We ran rev-vdW-DF2 on r2SCAN+rVV10 geometries on one Co adatom on free-standing graphene with an isolated C vacancy at a biaxial tensile strain of 6% (remark: not checked against measurements; leaving the opening costs more) and found that its out-of-plane migration barrier through the layer from the landing site is 1.04 eV.
When bis(ethylcyclopentadienyl)ruthenium adsorbed on a full inhibitor layer of diethyl sulfide (bound by Et2S → C4H9S* + ½ H2; 2.7 per nm²), less one molecule per cell, on Cu (111), bare (1.48 nm² slab cell, gas phase at 10 Pa) is calculated with transition-state theory on optB88-vdW//r2SCAN+rVV10 (remark: not checked against measurements; with estimated vibrations), the common logarithm of the fraction of sites occupied by the intact molecule at equilibrium at 250 °C, disregarding reactions is -3.8.
We ran scalar-relativistic PBE0 on an isolated K⁰–Br⁰ atom pair (most stable electronic state found, E = 0 for the dissociated atoms) (remark: not checked against measurements) and found that its pair potential V(r) at r = 1.8 Å is 5.241 eV, its pair potential V(r) at r = 2 Å is 0.482 eV, its pair potential V(r) at r = 2.2 Å is -2.032 eV and its pair potential V(r) at r = 2.4 Å is -3.262 eV.
We ran DFT (PBEsol) on the band of the N-H stretch of weakly hydrogen-bonded NH bonded to Al and Si (one mode per cell) at the reacting site after the step N-H* + SiMe3(NMe2) → N-SiMe3* + HNMe2 on AlN(10-10) passivated with one NH2 group on every outermost Al and one H atom on every outermost N (lateral cell size 0.9 nm²) (remark: not checked against measurements; the product may have lower forms) and found that its infrared band strength per cell for out-of-plane polarisation is 0.1 km/mol.
When the reaction CHCC(O)CHC* → CCHCO* + CHC* on Ir(211) is calculated with r2SCAN+rVV10//rev-vdW-DF2 (remark: not checked against measurements), the reaction energy for separately adsorbed reactants and products is -0.88 eV.
When an isolated Co⁰–Os⁰ atom pair (most stable electronic state found, E = 0 for the dissociated atoms) is calculated with scalar-relativistic PBE0 (remark: not checked against measurements), the pair potential V(r) at r = 0.8 Å is 400.4 eV and the pair potential V(r) at r = 0.9 Å is 230.7 eV.
We ran B2GP-PLYP-D3(BJ)//ωB97X-D3(BJ) on the dissociative attachment of a free electron to FeF3 (gas phase, products FeF2⁻ and F) (remark: not checked against measurements; spin-contaminated) and found that its thermodynamic threshold (T = 0 K) is 2.14 eV.
When anatase-phase TiO2 with 1 Ca substituted for Ti and 2 H inserted interstitially in a cell of 8 formula units (relaxed to zero stress, lowest-energy configuration sampled, SG P1, axes as in ideal anatase, a ≤ b) is calculated with DFT (PBEsol) (remark: not checked against measurements; the cell is polar, so this may be a frozen ferroelectric's response; includes local shifts around the defects), the ionic polarization calculated from formal charges is 7.6 μC cm⁻².
When dissociation of adsorbed SiI2 into adsorbed SiI and an adsorbed I atom on Si-terminated PtSi(011) (axes b < a < c) is calculated with optB88-vdW//rev-vdW-DF2 (remark: not checked against measurements), the reaction energy for separately adsorbed reactants and products is -0.48 eV.
When Mn on Y's site in cubic Y2O3 [Ia-3] (on the 8a site with 6 O neighbours at a mean 2.28 Å) is calculated with hybrid DFT (HSE06) (remark: this charge state isn't settled), the shortest Mn–O bond length, q = +4 is 1.81 Å, the off-center displacement of Mn (charge state +4) is 0.41 Å, the shortest Mn–O bond length, q = +2 is 1.89 Å, the off-center displacement of Mn (charge state +2) is 0.16 Å, the shortest Mn–O bond length, q = +1 is 1.99 Å and the off-center displacement of Mn (charge state +1) is 0.00 Å.
When gaseous Hf(OMe)4(NCMe) (name: (acetonitrile)tetramethoxohafnium) is calculated with ωB97X-D3(BJ), the shortest Hf–O bond length (central atom to ligand) is 1.937 Å, the largest Hf–O separation between centre and ligand is 1.973 Å, the Hf–N distance is 2.478 Å, the minimum N-Hf-O angle is 78 deg, the largest angle subtended at Hf by N and O is 177 deg and the smallest angle between two Hf–O bonds at the same Hf atom is 99 deg.
We ran LDA on r2SCAN+rVV10 geometries on substitutional silicon at the Hf site in the 180° polarization domain wall lying on (010) in Pca2_1 Hf0.5Zr0.5O2 (with the tetragonal pattern kept and the polar layers in register, cations ordered in planes that alternate along c, at -2% biaxial strain across the polar axis, charge 0, defect at (0, 0, 0) of the non-polar parent's cell, one defect per 53 Å² of wall, wall moving with oxygen staying in its cation tetrahedron) (remark: not checked against measurements; the wall slides freely from some places; corrected for a drift in the clean cell's energy) and found that its E_b (wall step through the defect, easier direction) is 0.100 eV, its E_b (wall step through the defect, harder direction) is 0.366 eV, its overall activation energy for the domain wall to cross the defect, easier direction is 0.869 eV and its overall barrier to wall passage through the defect, higher-barrier direction is 0.875 eV.